At the r²SCAN+U level, monoclinic Sr2MnNpO6 (P21/c) shows a site moments (Mn) of 4.08 μB and a site moments (Np) of 1.37 μB.
At the DFT-r2SCAN level, monoclinic Y2Pt6Al (C2/m) (remark: metallic, and in good metals electrons carry most of the heat) shows a bulk over shear modulus of 2.93, a longitudinal sound speed of 4.17 km/s, a transverse sound speed of 2.02 km/s, a mean sound speed of 2.27 km/s, a Debye temperature of 258 K and a minimum lattice thermal conductivity of 0.66 W/(m K).
According to DFT-r2SCAN, orthorhombic Ru2PdAl3 (Cmmm) has a quadrupole coupling size (Pd) of 123 MHz and a highest NQR line (Pd) of 36.7 MHz.
According to DFT-r2SCAN, CaAu9Bi2 (P63/mmc) has a mean Bader charge (Ca) of 1.54 e, a mean Bader charge (Au) of -0.28 e and a mean Bader charge (Bi) of 0.49 e.
At the DFT-r2SCAN level, Sr2Ir2GaSi (P4mm) shows a states at Fermi level with spin-orbit coupling of 0.47 per eV per atom.
According to DFT-r2SCAN, monoclinic Y5ZrIn6 (C2/m) has a field gradient Vzz (Zr) of 1.36 ×10²¹ V/m², a field gradient's asymmetry (Zr) of 0.47, a quadrupole coupling size (Zr) of 5.80 MHz and a highest NQR line (Zr) of 1.67 MHz.
According to DFT-r2SCAN, LaAgGa (Imm2) has an interband ε2 (0.5 eV) of 39, an interband ε2 (0.75 eV) of 39, an interband ε2 (1 eV) of 36, an interband ε2 (1.25 eV) of 31, an interband ε2 (1.5 eV) of 28 and an interband ε2 (2 eV) of 21.
According to r²SCAN shifted to the HSE06 gap, trigonal ZrMo2O8 (P-3m1) has a refractive index at 589 nm (across c) of 2.01 and a refractive index at 589 nm (along c) of 2.07.
According to DFT-r2SCAN, orthorhombic Y6Cu5Al (Cmmm) has a bulk modulus of 72 GPa.
According to DFT-r2SCAN, hexagonal CaIr2In9 (P6/mmm) has an interband ε2 (3 eV) of 16 and an interband ε2 (5 eV) of 6.5.
At the DFT-r2SCAN level, tetragonal LaSc2Ag (P4mm) (remark: metallic, and in good metals electrons carry most of the heat) shows a bulk over shear modulus of 1.99, a longitudinal sound speed of 4.05 km/s, a transverse sound speed of 2.22 km/s, a mean sound speed of 2.47 km/s, a Debye temperature of 249 K and a minimum lattice thermal conductivity of 0.54 W/(m K).
At the DFT-r2SCAN level, tetragonal Ca2Au4InGa3 (P-4m2) shows a mean Bader charge (Ca) of 1.47 e, a mean Bader charge (Au) of -1.09 e, a mean Bader charge (In) of 0.44 e and a mean Bader charge (Ga) of 0.33 e.
According to r²SCAN+U, Sr2YCu2CrO8 (P4/mmm) has a formation energy of -2.35 eV/atom.
At the DFT-r2SCAN level, tetragonal SrLa2Au (P4mm) shows a shear modulus of 15.9 GPa, a Young's modulus of 39.6 GPa, a Poisson ratio of 0.25, a density of 6.60 g/cm³, a hydrostatic bulk modulus of 25.6 GPa and a universal anisotropy index of 0.22.
According to DFT-r2SCAN, monoclinic CaTiGeO5 (C2/c) has an energy above hull of 0.0 meV/atom, a cohesive energy of 5.97 eV/atom and a density of 4.13 g/cm³.
At the r²SCAN+rVV10 level, monoclinic Fe2NbTe3 (P21/m) shows an elastic constant (C46) of 13.6 GPa.
At the DFT-r2SCAN level, tetragonal ZrGa2Al (I-4m2) shows a volume of 17.3 Å³/atom.
According to DFT-r2SCAN, tetragonal ScTiCo4Al2 (P4/mmm) has a mean Bader charge (Sc) of 1.45 e, a mean Bader charge (Ti) of 1.37 e, a mean Bader charge (Co) of -1.47 e and a mean Bader charge (Al) of 1.52 e.
According to DFT-r2SCAN, Mn3CoSi4 (R3) has a log moment slope with log volume of 1.20 and a hydrostatic bulk modulus of 184 GPa.
According to r²SCAN+rVV10, tetragonal Al2SbSe4 (P4/nnc) has a bulk modulus of 27 GPa.
At the DFT-HSE06 level, triclinic C9H16N3O5P (P-1) shows a calculated band gap of 4.33 eV.
According to DFT-r2SCAN, Mg5HfPt6 (Cmmm) has a plasma frequency of 5.39 eV, a rms Fermi velocity of 8.92 ×10⁵ m/s, a resistivity times mean free path of 15.9 ×10⁻¹⁶ Ω m², a lowest plasma frequency of 3.74 eV, a highest plasma frequency of 7.29 eV and a resistivity times mean free path along best axis of 8.85 ×10⁻¹⁶ Ω m².
According to DFT-r2SCAN, rhombohedral BaZn(SeO4)2 (R-3) has a volume of 13.8 Å³/atom.
At the DFT-r2SCAN level, LiPd2Tl (I4/mmm) shows a unscreened plasma energy of free electrons of 6.53 eV, a least unscreened plasma energy over polarisations of 5.43 eV, a lowest plasmon of 8.91 eV, a plasmonic quality −ε1/ε2 at 633 nm of 0.62, a sunlight absorbed by an opaque piece of 33 % and a daylight through a 10 nm film of 35 %.